Formula, Symmetry, System, Method, Result
AuAgKBr₆, "P1, #1", -, r2SCAN+rVV10 shifted to the HSE06 gap, direct absorption at 589 nm 14 per μm
Pt3IrTe8, C2/m, 193Ir Mössbauer spectrum, r2SCAN+rVV10, quadrupole splitting (Ir) 1.71 mm/s; field gradient Vzz (Ir) 11.0 ×10²¹ V/m²; field gradient's asymmetry (Ir) 0.19